Compound; System; Theory; Remark; out-of-plane electrostatic potential difference Δφ, vacuum above minus below [V]
MoS2 monolayer on a polar CuGaP2Se6 monolayer; 2×2 MoS2 on the Cu-free side of a 1×1 polar layer, the latter strained to match with its dipole pointing away from the interface; HSE06-D3(BJ) on r2SCAN+rVV10 geometries; not checked against measurements; -0.387